Calculated properties

When a substitutional As impurity at the Te site (next to 4 Hg) in CdHg2Te3 [P3m1] (substituted fraction x = 1/12) is calculated with PBE, the calculated occupied-unoccupied gap is 0.000 eV.